* a-SiO2 surface with an areal OH density of 4.1 × 10¹⁴ cm⁻², reaction O-H* + GaMe3 → O-GaMe2* + CH4 (first ligand exchange), 1.45 nm² cell: r2SCAN+rVV10 (remark: not checked against measurements; one patch of a glass that a learned potential made) energy of adsorption of the unreacted species (exothermic taken as negative) -0.81 eV, reaction energy after byproduct desorption, relative to the separated reactants -1.68 eV, E(separated products) − E(separated reactants) at the best site found -1.82 eV, relative energy of the adsorbed product state before desorption (separated reactants = 0) -1.80 eV, desorption energy E_des of the gaseous product 0.11 eV
* Si(111) with one H on each top Si atom, etch step (*Si)3Si• + HF(g) → (*Si)3SiF + H(g) (the dangling bond taking F from HF), 1.15 nm² cell: r2SCAN+rVV10 (remark: not checked against measurements) adsorption energy of the unreacted molecule (negative = exothermic) -0.18 eV, reaction energy ΔE = E(separated products) − E(separated reactants) 0.14 eV